K₃Cl₂I in P-6m2, #187, under an applied pressure of 2 GPa; r²SCAN; calculated band gap 4.13 eV
MoVSe₄ in P-6m2, #187, constrained to the MoVS₄ lattice; PBE; magnetic moment 0.13 μB/atom